We ran HISS on extra H atom at an interstitial site near the amorphous Y₂O₃/amorphous SiO₂ interface (3.9 Å into the amorphous SiO2 from interface 1, bonded to 1 O at charge +1, bonded to 1 Si at charge -1) (remark: one site in one model; a metastable level in HSE06; the same calculation in HSE06 missed its lab check) and found that its defect level (+1/0) above EV of a-Y₂O₃ is 4.26 eV.